Computed values

| formula | symmetry | case | functional | calculated band gap [eV] |
|---|---|---|---|---|
| RbGaF4 | I-4m2 | on the lattice of CsGaF4 | GGA-PBE | 5.02 |